DFT results

oxidative attack of aqueous HO2⁻ on the Ge–Si bond of the GeH2(SiH3)–SiH3 cluster model of SiGe, 4 further explicit waters, etchant at 1 mol/L, an alternative to the lowest path found, multistep oxidation
functional: r2SCAN-D4/SMD//B3LYP-D4
remark: this method missed its lab check; ωB97M-V's barriers for Ge and SiGe are far above those from measured etch rates
effective activation Gibbs energy at 25 °C (maximum rise above the lowest preceding minimum, reactants included): 32.7 kJ mol⁻¹

SiHCl3 adsorbed on a free monolayer of h-BN, coverage 0.74 per nm², intact
functional: r2SCAN+rVV10
net Bader charge of the adsorbate: 0.00 e
VL shift upon adsorption: -0.21 eV

amorphous Ga-Zn mixed oxide with a molar Ga-to-Zn ratio of 1:2, O atom (bonded to 1 Ga and 2 Zn; 1.67 Å from the defect) at interstitial H (charge +1; as a hydroxyl; nearest metals Zn at 2.4 Å, Ga at 2.4 Å, Zn at 2.5 Å, Zn at 2.7 Å and Ga at 2.9 Å)
functional: r2SCAN
remark: not checked against measurements; a learned potential made the glass; without the cell's charged background, about 0.2 eV higher per unit of positive charge; with the core hole its sign may differ
initial-state O 1s core-level binding energy shift relative to the O average in the defect-free film: -0.20 eV
initial-state oxygen 1s core-electron binding energy minus that of the same atom without the defect: 0.25 eV

CH3O on Ir(111) with 7.8 preadsorbed CO per nm², 1.03 nm² cell
functional: r2SCAN+rVV10//rev-vdW-DF2
remark: the same calculation in rev-vdW-DF2 missed its lab check on clean surfaces; the layer rearranges into a higher form than its reference, and a lower one may exist
formation energy (gas-phase references: CH4, H2O, H2): 1.31 eV
E_ads − E_ads(clean surface), positive if weaker: 0.22 eV